Calculations on the (10-10) AsMnNb surface (P-62m, no. 189) (d_slab = 16.7 Å) with HSE12s (remark: not the ground state) yield a total magnetic moment per atom of 1.20 μB/atom. With MS-B86bl, we obtain for the (110) CrN5Ti2Zr2 surface (I4mm, no. 107) (d_slab = 8.7 Å) (remark: not the ground state) a total magnetic moment per atom of 0.27 μB/atom. With rVV10, we obtain for a sheet of HfZrVS6 (Cm) (2 layers) a total magnetic moment per atom of 0.11 μB/atom. With DFT-r2SCAN, we obtain for the (100) Co3Ni2O8 surface (C2/m, no. 12) (d_slab = 8.9 Å) a total magnetic moment per atom of 0.39 μB/atom. With DFT-HSE06, we obtain for the (100) Fe2NiPd3 surface (C2/m, no. 12) (d_slab = 11.8 Å) a total magnetic moment per atom of 1.45 μB/atom. Calculations on Sc2ZrCo3 (P4/mmm) with AM05+SOC yield a total magnetic moment per atom of 0.19 μB/atom. With DFT-PBEsol, we obtain for the (010) surface of NbFeGe (Pnma) (7.6 Å film) a total magnetic moment per atom of 0.42 μB/atom. With DFT-r2SCAN, we obtain for a (10-11)-oriented film of CCr2Pd2 (around 7 Å in thickness, indices relative to the ordered structure's axes) a total magnetic moment per atom of 1.00 μB/atom. Calculations on the (100) As2Fe4Y surface (P42/mnm, no. 136) (d_slab = 10.7 Å) with MS-PBEl yield a total magnetic moment per atom of 1.08 μB/atom. With DFT-r2SCAN, we obtain for Al2CeZn2 (I4/mmm, no. 139) a total magnetic moment per atom of 0.20 μB/atom. With HISS, we obtain for the (110) Co2Rb2RhS4 surface (Fmmm, no. 69) (d_slab = 9.8 Å) a total magnetic moment per atom of 0.44 μB/atom. Calculations on the (100) Ni6PtZn2 surface (C2/m, no. 12) (d_slab = 7.6 Å) with DFT-r2SCAN yield a total magnetic moment per atom of 0.40 μB/atom. Calculations on the (10-11) surface of FeRh4Si2 (R-3m) (3.5 Å film) with vdW-DF-C09 yield a total magnetic moment per atom of 0.66 μB/atom. Calculations on a (110)-oriented film of K2NiO2 (~11 Å thick, outermost Ni replaced by Fe) with DFT-r2SCAN yield a total magnetic moment per atom of 0.60 μB/atom. Calculations on the (001) Co3FeGe surface (Cmcm, no. 63) (d_slab = 7.9 Å) with optB88-vdW yield a total magnetic moment per atom of 1.35 μB/atom. Calculations on the (010) facet of NiWO4 (nickel tungstate) (P21/c, no. 14) (d_slab = 9.3 Å) with BEEF-vdW yield a total magnetic moment per atom of 0.33 μB/atom. With DFT-PBEsol, we obtain for Fe3Pt (R-3m, no. 166) a total magnetic moment per atom of 2.15 μB/atom. As measured, Fe3Pt (Cu3Au (L1_2) type, ordered, Pm-3m) has a saturation moment per atom of 2.2 μB (extrapolated to 0 K, magnetization). With HSE06+D3(BJ), we obtain for a 2D form of Br6Cu2Mo (R-3, no. 148) (2-layer slab) a total magnetic moment per atom of 0.22 μB/atom. Calculations on the (100) BaMnP2Ru surface (I-4m2, no. 119) (d_slab = 7.8 Å) with WC yield a total magnetic moment per atom of 0.51 μB/atom. Calculations on Mn3Nb2Ti (P4/mmm, no. 123) with DFT-r2SCAN (remark: doubtful) yield a total magnetic moment per atom of 0.06 μB/atom. With r2SCAN+D3(BJ)-ATM, we obtain for Se6Ti2V (C2/m, no. 12) a total magnetic moment per atom of 0.15 μB/atom. Calculations on the (11-20) F6GaNiTl surface (P312, no. 149) (d_slab = 5.2 Å) with r2SCAN+rVV10 yield a total magnetic moment per atom of 0.22 μB/atom. With DFT-r2SCAN, we obtain for Cm3CdO4 (Pm-3m, no. 221) (remark: not the ground state) a total magnetic moment per atom of 2.68 μB/atom. With SCAN, we obtain for ordered Ba0.5Sr0.5RuO3 (Imm2, no. 44) a total magnetic moment per atom of 0.00 μB/atom.